Crystal; Space group; System; Functional; Result
cadmium diarsenide(110) slab; I4_122; outermost layer a half-occupied layer of Cd, subsurface 2 As; r²SCAN+rVV10; change in distance of the outermost Cd atoms from the slab midplane on relaxation -0.61 Å
Sr2YNbO6; P21/c; (010) surface, ending in O over O and SrO; r2SCAN meta-GGA; change in distance of the outermost O atoms from the slab midplane on relaxation -0.37 Å
Al9Ni2Sr(11-20) slab; P6/mmm; outermost layer a half-occupied layer of Al, subsurface 2 Al and SrNi2Al3; r2SCAN meta-GGA; change in distance of the outermost Al atoms from the slab midplane on relaxation 0.08 Å
enargite-type copper selenophosphate(100) slab; -; outermost layer a half-occupied layer of Cu2Se2, subsurface CuPSe2; r2SCAN meta-GGA; "change in distance of the outermost Se atoms from the slab midplane on relaxation -0.43 Å; change in distance of the outermost Cu atoms from the slab midplane on relaxation -2.24 Å"
OsLa3(010) slab; Pnma; outermost layer La, subsurface LaOs; r2SCAN meta-GGA; change in distance of the outermost La atoms from the slab midplane on relaxation -0.15 Å
NbCoIrZn; F-43m; (100) surface, ending in half a plane of CoIr over NbZn; r2SCAN meta-GGA; "change in distance of the outermost Co atoms from the slab midplane on relaxation -0.27 Å; change in distance of the outermost Ir atoms from the slab midplane on relaxation -0.23 Å"
ψ-In2Au3(10-11) slab; -; outermost layer Au, subsurface AuIn2; r2SCAN meta-GGA; change in distance of the outermost Au atoms from the slab midplane on relaxation -0.35 Å
BiYF6(100) slab; Fm-3m; outermost layer F, subsurface YBiF4; r2SCAN meta-GGA; change in distance of the outermost F atoms from the slab midplane on relaxation -0.21 Å
CH3CoNa3O7P2(100) slab; P2_1/m; outermost layer O (out of PO), subsurface 2 H, C, P (out of PO) and Na; r²SCAN+rVV10; change in distance of the outermost O atoms from the slab midplane on relaxation 0.07 Å
L12 zirconium trialuminide(110) slab; Pm-3m; outermost layer a half-occupied layer of Al, subsurface ZrAl; r2SCAN meta-GGA; change in distance of the outermost Al atoms from the slab midplane on relaxation -0.09 Å
Ga4Ca(101) slab; I4/mmm; outermost layer a half-occupied layer of Ca, subsurface Ga; r2SCAN meta-GGA; change in distance of the outermost Ca atoms from the slab midplane on relaxation -0.50 Å
zircon-type scandium vanadate(101) slab; -; outermost layer Sc, subsurface 2 O; r2SCAN meta-GGA; change in distance of the outermost Sc atoms from the slab midplane on relaxation -0.41 Å
CaNb2O3(PO4)2; C2/c; (010) surface, ending in 2 O over 2 O; r2SCAN meta-GGA; change in distance of the outermost O atoms from the slab midplane on relaxation -0.06 Å
Ga3Y5(100) slab; P4/ncc; outermost layer Y, subsurface Y and Ga; r2SCAN meta-GGA; change in distance of the outermost Y atoms from the slab midplane on relaxation -0.33 Å
Co2GdSi2(103) slab; I4/mmm; outermost layer Co, subsurface Si; r2SCAN meta-GGA; change in distance of the outermost Co atoms from the slab midplane on relaxation -0.18 Å
LaPt; Cmcm; (001) surface, ending in half a plane of LaPt over LaPt; r2SCAN meta-GGA; "change in distance of the outermost La atoms from the slab midplane on relaxation -0.28 Å; change in distance of the outermost Pt atoms from the slab midplane on relaxation -0.28 Å"